Relaxed structures from a DFT study of a Si dangling bond (backed by two Si and one O) near the interface of HfSiO4 on Si(001)

They can include metastable forms and reference structures, such as a clean host or a free molecule. Learned potentials proposed many of the starting structures, and made any amorphous part.

A reaction's end (H5Hf19O88Si123, charge +1), relaxed in HSE06:
235
Lattice="10.8885 0 0 0 10.8885 0 -1.2979 0.0441 32.6726" pbc="T T T"
O 1.186 3.936 0.097
O 3.59 6.815 0.101
O 9.241 1.426 0.162
Si 0.242 5.228 0.471
Si 4.82 5.772 0.451
Si 5.621 10.247 0.469
Si 8.101 2.5 0.637
Si 7.42 8.654 0.647
Si 10.343 0.346 0.705
Si 2.547 7.925 0.738
Si 2.266 2.885 0.764
Si 9.32 4.183 1.739
Si 6.476 1.241 1.772
Si 6.443 6.873 1.807
Si 3.835 4.15 1.912
Si 3.837 9.527 1.869
Si 9.179 9.572 1.897
Si 1.032 1.412 2.06
Si 1.095 6.73 2.07
Si 7.88 5.487 3.093
Si 5.182 2.684 3.153
Si 10.547 8.173 3.228
Si 2.459 10.883 3.237
Si 7.844 0.028 3.284
Si 10.567 2.848 3.295
Si 5.116 8.148 3.288
Si 2.497 5.428 3.389
Si 6.553 4.084 4.496
Si 3.798 1.385 4.576
Si 9.212 1.425 4.601
Si 9.181 6.816 4.566
Si 1.071 9.522 4.57
Si 6.49 9.532 4.62
Si 1.07 4.102 4.684
Si 3.811 6.826 4.699
Si 10.599 0.029 5.907
Si 5.207 5.424 5.935
Si 5.134 0.022 5.954
Si 2.432 2.708 5.975
Si 7.865 2.768 5.95
Si 10.565 5.488 5.955
Si 2.411 8.194 5.983
Si 7.852 8.166 5.96
Si 1.055 1.354 7.319
Si 6.506 1.39 7.292
Si 3.811 4.092 7.289
Si 9.227 4.114 7.324
Si 1.042 6.833 7.314
Si 6.517 6.797 7.335
Si 9.242 9.546 7.271
Si 3.776 9.559 7.332
Si 2.432 5.462 8.626
Si 7.872 10.898 8.621
Si 2.408 0.014 8.692
Si -0.3 2.736 8.667
Si 5.159 2.745 8.653
Si 7.877 5.456 8.704
Si -0.306 8.194 8.657
Si 5.138 8.173 8.673
Si 3.796 1.398 9.997
Si 9.198 1.368 10.002
Si 1.093 4.104 10
Si 6.495 4.094 10.047
Si 3.758 6.812 10.025
Si 9.239 6.839 10.034
Si 1.05 9.522 10.037
Si 6.532 9.54 10.007
Si 5.149 0.024 11.325
Si -0.336 10.89 11.345
Si 7.83 2.695 11.391
Si 2.485 2.782 11.362
Si -0.266 5.469 11.352
Si 5.128 5.47 11.388
Si 2.404 8.162 11.406
Si 7.87 8.178 11.401
Si 1.104 1.356 12.589
Si 9.228 4.096 12.651
Si 3.832 9.542 12.684
Si 6.415 1.368 12.776
Si 3.814 4.128 12.807
Si 1.051 6.798 12.791
Si 6.486 6.819 12.751
Si 9.214 9.56 12.765
Si -0.184 2.756 13.9
Si 2.466 0.05 13.959
Si 7.846 5.391 14.035
Si -0.355 8.154 14.125
Si 5.163 8.239 14.122
Si 7.741 10.842 14.104
Si 5.13 2.753 14.223
Si 2.461 5.491 14.177
Si 9.093 1.591 15.084
Si 1.242 9.465 15.292
Si 1.051 4.069 15.403
Si 9.069 6.823 15.421
Si 3.658 1.382 15.49
Si 3.867 6.86 15.535
Si 6.583 4.081 15.571
Si 6.499 9.497 15.673
H 9.657 0.323 15.899
Si -0.51 5.317 16.573
Si 5.627 5.885 16.708
Si 0.06 10.82 16.687
Si 1.974 2.443 16.832
Si 8.328 2.988 16.81
Si 2.772 8.502 16.823
Si 4.886 10.799 16.819
Si 7.323 7.554 16.89
O 0.774 1.303 17.127
O 9.355 4.202 17.214
O 3.847 9.645 17.497
O 0.306 6.18 17.667
H 10.177 10.169 17.757
O 5.343 0.821 18.107
O 8.292 1.99 18.058
H 5.237 5.515 18.089
O 2.038 8.237 18.251
O 2.268 2.881 18.351
O 7.651 7.552 18.491
Hf 0.597 7.163 19.309
O 3.158 0.658 19.639
Si 4.789 1.012 19.612
O -0.284 0.447 19.834
O 9.936 8.569 19.777
Hf 8.86 1.715 19.968
O 9.822 5.89 20.012
O 4.163 7.747 20.026
Hf 3.215 9.441 19.959
Hf 1.542 2.136 20.085
O 5.099 2.464 20.219
O -0.1 3.272 20.189
O 7.512 0.402 20.303
O 4.385 5.068 20.252
O 1.985 6.249 20.28
O 8.339 3.634 20.408
Hf 8.251 7.301 20.376
O 1.289 9.205 20.357
Si -0.206 9.841 20.524
O 5.21 10.556 20.482
Si 9.711 4.398 20.728
Si 3.548 6.392 20.706
Si 4.295 3.65 21.022
O 2.747 3.229 21.115
O 7.608 9.001 21.275
Si 6.634 10.374 21.454
O 7.076 6.237 21.666
O 1.408 0.967 21.917
O 9.343 1.657 22.101
O 3.185 9.784 22.076
O -0.6 9.917 22.076
O 9.929 4.74 22.302
O 3.642 6.631 22.277
O 9.31 7.376 22.34
O 4.947 3.893 22.511
O 5.75 9.255 22.611
O 6.933 0.582 22.658
Si 2.684 0.313 22.753
O 3.84 1.378 22.94
Si 8.042 1.676 23.129
Si 9.673 6.056 23.221
Hf 7.367 8.016 23.206
Hf -0.171 0.393 23.346
O 7.382 3.125 23.373
Hf 6.588 5.043 23.359
Hf 4.16 8.198 23.362
O 5.756 6.973 23.903
O 2.116 7.993 24.046
O 8.271 5.943 24.068
O 1.857 10.908 24.124
Hf 4.579 2.706 24.228
O 0.073 6.195 24.154
O 8.929 1.004 24.354
O 7.862 9.155 24.662
Si 1.356 6.821 24.887
O 5.677 1.323 25.028
O -0.23 10.03 24.966
O 5.642 4.391 25.171
O 2.443 5.663 25.225
O 3.984 9.229 25.187
O 3.015 3.126 25.345
Hf 1.754 9.431 25.753
Hf 8.867 10.327 25.822
Si 2.528 4.395 26.227
O 0.959 7.678 26.198
Si 5.915 1.109 26.59
Si 4.53 9.288 26.716
O 7.447 0.684 26.925
O 1.075 4.276 26.948
O -1.059 1.173 26.97
O 5.646 8.18 27.087
O 5.06 10.75 27.096
Hf 5.716 4.436 27.239
O 1.191 10.632 27.227
O 5.635 2.509 27.305
O 8.976 9.174 27.421
O 3.593 4.619 27.457
O 3.153 9.12 27.531
Si 0.206 0.777 27.84
O 7.63 4.727 27.753
O 1.128 2.016 28.412
Si 5.791 7.662 28.642
Hf 8.406 1.104 28.693
O 5.181 6.155 28.657
Hf 0.597 4.096 28.792
O 9.567 3.21 28.894
Si 8.47 8.897 28.921
Si 8.648 4.599 29.001
O 7.373 7.694 29.016
O 3.532 0.847 29.086
O -0.921 5.605 29.078
O -0.593 0.308 29.202
O 7.845 10.274 29.477
Si 2.304 1.696 29.593
O 5.261 3.826 29.551
O 4.892 8.573 29.601
Hf 3.675 5.047 29.719
O 1.615 5.715 29.655
Hf 3.341 9.788 29.7
O 7.171 2.083 29.79
O -1.09 8.509 29.836
O 2.404 3.309 29.899
O 1.607 8.785 29.944
O 7.728 4.551 30.343
Si 6.552 3.405 30.439
Hf 0.17 7.016 30.415
O 1.572 0.669 30.62
Hf 0.185 10.101 30.759
O 3.965 5.384 31.608
O 3.842 10.263 31.594
O -0.947 6.098 31.742
O 6.116 3.19 31.97
H 6.547 8.296 31.953
O 0.406 8.422 32.072
O -1.044 10.784 32.074
H 1.662 2.227 32.339

A reaction's end (H5Hf19O88Si123, charge +1), relaxed in HSE06:
235
Lattice="10.8885 0 0 0 10.8885 0 -1.2979 0.0441 32.6726" pbc="T T T"
O 1.183 3.939 0.099
O 3.587 6.819 0.101
O 9.239 1.429 0.164
Si 0.239 5.23 0.473
Si 4.817 5.775 0.452
Si 5.617 10.251 0.471
Si 8.098 2.503 0.638
Si 7.417 8.658 0.649
Si 10.341 0.349 0.706
Si 2.543 7.928 0.739
Si 2.263 2.889 0.766
Si 9.316 4.186 1.74
Si 6.473 1.244 1.774
Si 6.439 6.876 1.809
Si 3.832 4.154 1.914
Si 3.832 9.531 1.871
Si 9.176 9.576 1.898
Si 1.028 1.416 2.062
Si 1.092 6.733 2.072
Si 7.876 5.491 3.095
Si 5.18 2.688 3.154
Si 10.544 8.176 3.229
Si 2.454 10.887 3.24
Si 7.842 0.031 3.286
Si 10.564 2.851 3.296
Si 5.112 8.152 3.29
Si 2.493 5.433 3.39
Si 6.549 4.088 4.498
Si 3.795 1.389 4.577
Si 9.209 1.43 4.604
Si 9.177 6.82 4.567
Si 1.065 9.526 4.573
Si 6.486 9.536 4.622
Si 1.067 4.107 4.685
Si 3.807 6.83 4.701
Si 10.595 0.034 5.913
Si 5.203 5.429 5.938
Si 5.132 0.027 5.956
Si 2.43 2.713 5.976
Si 7.861 2.772 5.952
Si 10.562 5.493 5.957
Si 2.407 8.199 5.985
Si 7.848 8.17 5.961
Si 1.058 1.357 7.321
Si 6.501 1.396 7.296
Si 3.807 4.097 7.293
Si 9.225 4.117 7.324
Si 1.036 6.839 7.316
Si 6.514 6.8 7.337
Si 3.772 9.563 7.333
Si 9.231 9.555 7.275
Si 7.861 0.016 8.632
Si 2.427 5.468 8.629
Si 2.412 0.021 8.699
Si -0.299 2.738 8.664
Si 5.155 2.75 8.658
Si 7.874 5.457 8.704
Si -0.312 8.207 8.655
Si 5.133 8.178 8.673
Si 3.8 1.402 10.012
Si 9.202 1.372 10.004
Si 1.09 4.104 9.999
Si 6.495 4.094 10.05
Si 3.755 6.82 10.026
Si 9.234 6.85 10.025
Si 1.046 9.532 10.037
Si 6.513 9.546 10.019
Si -0.271 5.479 11.333
Si 5.146 0.035 11.362
Si 7.836 2.696 11.392
Si 2.482 2.784 11.369
Si 5.127 5.475 11.384
Si 2.397 8.171 11.404
Si 7.86 8.182 11.396
Si -0.335 10.897 11.354
Si 1.081 1.384 12.61
Si 9.22 4.125 12.633
Si 6.471 6.833 12.748
Si 3.794 9.555 12.709
Si 6.462 1.351 12.801
Si 3.822 4.129 12.804
Si 1.051 6.792 12.774
Si 9.208 9.555 12.76
Si -0.226 2.792 13.897
Si 2.418 0.067 14.009
Si 7.832 5.401 14.024
Si -0.373 8.129 14.098
Si 5.147 8.25 14.121
Si 5.16 2.752 14.201
Si 2.462 5.496 14.164
Si 7.791 10.829 14.154
Si 9.19 1.502 15.191
Si 1.154 9.421 15.347
Si 1.057 4.079 15.391
Si 9.06 6.813 15.419
Si 3.697 1.403 15.484
Si 3.852 6.872 15.527
Si 6.595 4.074 15.561
Si 6.495 9.479 15.673
Si 0.016 0.34 16.124
Si -0.501 5.319 16.571
Si 5.611 5.87 16.698
Si 2.055 2.499 16.829
Si 8.345 2.987 16.808
Si 2.759 8.51 16.844
Si 4.894 10.799 16.816
Si 7.307 7.536 16.887
O 0.931 1.265 17.061
O 9.375 4.197 17.22
O 3.831 9.66 17.487
H 8.836 10.416 17.496
O 0.309 6.194 17.663
H 9.162 9.816 17.811
O 5.348 0.813 18.11
O 8.239 2.029 18.083
H 5.213 5.5 18.077
O 2.067 8.214 18.279
O 2.283 2.917 18.363
O 7.639 7.534 18.489
Hf 0.6 7.151 19.319
O 3.162 0.66 19.64
Si 4.794 1.008 19.614
O 9.934 8.561 19.747
O -0.3 0.429 19.772
Hf 8.856 1.713 19.965
O 9.828 5.882 20.014
Hf 3.208 9.438 19.959
Hf 1.555 2.139 20.081
O 4.164 7.749 20.051
O 5.103 2.462 20.22
O -0.097 3.262 20.188
O 7.513 0.394 20.302
O 4.39 5.068 20.258
O 1.988 6.239 20.295
O 8.343 3.632 20.425
Hf 8.248 7.289 20.372
O 1.282 9.199 20.355
Si -0.215 9.841 20.491
O 5.21 10.552 20.484
Si 9.718 4.39 20.734
Si 3.55 6.388 20.72
Si 4.302 3.648 21.024
O 2.752 3.228 21.121
O 7.606 8.991 21.268
Si 6.635 10.368 21.452
O 7.076 6.23 21.666
O 1.403 0.958 21.9
O -0.616 9.923 22.042
O 9.345 1.653 22.096
O 3.183 9.78 22.074
O 9.946 4.737 22.305
O 3.644 6.618 22.293
O 9.314 7.37 22.333
O 4.952 3.886 22.514
O 5.753 9.252 22.611
Si 2.678 0.31 22.745
O 6.934 0.579 22.655
O 3.831 1.377 22.938
Si 8.044 1.672 23.126
Si 9.679 6.054 23.22
Hf 7.37 8.011 23.202
Hf -0.178 0.379 23.331
O 7.389 3.122 23.375
Hf 6.591 5.037 23.363
Hf 4.163 8.196 23.363
O 5.76 6.971 23.905
O 2.117 7.992 24.045
O 8.275 5.939 24.064
O 1.848 10.906 24.113
Hf 4.57 2.704 24.228
O 0.074 6.197 24.157
O 8.931 0.997 24.348
O 7.863 9.151 24.658
Si 1.359 6.821 24.889
O 5.671 1.322 25.027
O -0.233 10.018 24.954
O 5.64 4.387 25.171
O 2.445 5.663 25.227
O 3.983 9.229 25.186
O 3.009 3.124 25.348
Hf 1.753 9.431 25.748
Hf 8.869 10.322 25.818
Si 2.525 4.395 26.23
O 0.962 7.679 26.198
Si 5.913 1.108 26.588
Si 4.527 9.288 26.717
O 7.446 0.681 26.919
O -1.062 1.173 26.966
O 1.072 4.279 26.951
O 5.641 8.179 27.088
O 5.059 10.749 27.096
Hf 5.714 4.434 27.241
O 1.188 10.637 27.216
O 5.636 2.507 27.305
O 8.975 9.171 27.419
O 3.591 4.617 27.459
O 3.15 9.123 27.53
Si 0.203 0.779 27.836
O 7.627 4.727 27.754
O 1.126 2.017 28.41
Si 5.787 7.661 28.643
Hf 8.404 1.104 28.689
O 5.177 6.154 28.659
Hf 0.594 4.097 28.794
O 9.564 3.21 28.893
Si 8.468 8.896 28.919
Si 8.646 4.599 29.002
O 7.37 7.694 29.015
O 3.529 0.847 29.085
O -0.923 5.605 29.08
O -0.594 0.308 29.198
O 7.843 10.274 29.473
Si 2.301 1.697 29.593
O 5.259 3.825 29.55
O 4.888 8.573 29.602
Hf 3.672 5.046 29.722
O 1.613 5.715 29.657
Hf 3.339 9.789 29.702
O 7.169 2.082 29.788
O -1.093 8.509 29.835
O 2.401 3.309 29.901
O 1.604 8.787 29.943
O 7.726 4.55 30.343
Si 6.55 3.403 30.439
Hf 0.168 7.017 30.416
O 1.569 0.669 30.619
Hf 0.181 10.102 30.758
O 3.963 5.385 31.61
O 3.839 10.265 31.595
O -0.951 6.101 31.744
O 6.113 3.189 31.97
H 6.543 8.3 31.954
O 0.403 8.424 32.072
O -1.047 10.788 32.073
H 1.661 2.231 32.342
